Simulation summary

Within HSE06 on r²SCAN geometries, an O atom (bonded to 1 In and 2 Ga at 1.86 to 2.13 Å) in amorphous In-Ga-Zn-O (In:Ga:Zn = 1:3:2) (pristine, quenched model 7) (remark: such values missed their lab check; a learned potential made the glass) is found to have a nuclear quadrupole coupling constant C_Q of ¹⁷O of 4.39 MHz.
Within ωB97X-D3(BJ), gaseous B2Br4 (name: diboron tetrabromide) is found to have a zero-point vibrational energy (ZPVE) of 0.309 eV, a min. harmonic vib. freq. of 16 cm⁻¹ and a highest harmonic frequency of 1136 cm⁻¹.
Within optB88-vdW//rev-vdW-DF2, CH₂C(C)CH adsorbed on the Ru(101̄5) surface (remark: the same calculation in rev-vdW-DF2 missed its lab check) is found to have a formation energy ΔEf with respect to gaseous CH₄ and H₂ of 3.45 eV.
Substitutional Li on the Ga site (Li_Ga) in wurtzite GaN in P6₃mc, No. 186 (charge -1, spin 1/2, about C3v symmetry, nucleus: Li with 3 N at 1.96 Å, part of the defect, 2.45 Å from the atom with the most spin) was studied in hybrid DFT (HSE06), where its isotropic hyperfine constant a(⁷Li) equals -6.51 MHz, its dipolar HFCC A_dip of ⁷Li (A∥ = A_iso + 2A_dip) equals 2.46 MHz, its quadrupole coupling constant χ(⁷Li) equals -0.40 MHz, its asymmetry of the EFG tensor equals 0.00, its site spin magnetisation (Voronoi-cell integration) equals 0.018 electrons and its s-projected spin magnetization within the atom's PAW sphere equals -0.001 electrons.
Within DFT-LDA, magnesium- and zirconium-codoped wurtzite AlN, with 8.33% and 8.33% of cation sites occupied, respectively ((0001) thin film under -2% biaxial strain, one quasirandom Al₄₀Mg₄Zr₄N₄₈ supercell, monodomain state) (remark: not checked against measurements) is found to have a piezoelectric stress constant e33 of 1.63 C/m², a piezoelectric stress constant e31 of -0.83 C/m², a piezoelectric stress constant e15 of -0.53 C/m² and an e31,eff of a substrate-clamped thin film of -1.42 C/m².
Within rev-vdW-DF2, the sublimation 2 Al(C7H18N2)H3(s) → Al2C14H42N4(g) (C7H18N2 has SMILES CN(C)CCCN(C)C) (chain structure, space group Pbca, 8 formula units per primitive cell) (remark: this method missed its lab check on differences between like compounds; this functional's sublimation energies depend on the pseudopotentials) is found to have an electronic sublimation energy (no vibrational corrections) of 175.0 kJ mol⁻¹ and an enthalpy of sublimation at 298 K, estimated as the static sublimation energy minus 2RT of 170.0 kJ mol⁻¹.
Within LAK with a full core hole on r²SCAN geometries, an O atom (neighbours Ga at 1.91 Å (which has 5 O), Zn at 1.94 Å (4 O), In at 2.07 Å (6 O)) in amorphous In-Ga-Zn-O (In:Ga:Zn = 2:1:2) (undefected host, quenched structure no. 1, broadening width 1 eV, energies corrected to reproduce the experimental peak in ZnO) (remark: not checked against measurements; a learned potential made the glass) is found to have an O K-edge XAS peak cross-section (1st of 3 peaks) of 1.07 Mb, a X-ray absorption cross-section σ at the 2nd of 3 O K-edge peaks of 0.63 Mb and an O K-edge NEXAFS cross section at the 3rd of 3 maxima of 0.56 Mb.
Within LAK with a full core hole on r²SCAN geometries, an O atom (neighbours Ga at 1.84 Å (which has 4 O), Ga at 1.84 Å (4 O), In at 2.20 Å (6 O)) in amorphous In-Ga-Zn-O (In:Ga:Zn = 4:2:3) (undefected host, quenched structure no. 3, broadening width 1 eV, energies corrected to reproduce the experimental peak in ZnO) (remark: not checked against measurements; a learned potential made the glass) is found to have an O K-edge XAS peak cross-section (1st of 3 peaks) of 1.22 Mb, a X-ray absorption cross-section σ at the 2nd of 3 O K-edge peaks of 0.94 Mb and an O K-edge NEXAFS cross section at the 3rd of 3 maxima of 0.34 Mb.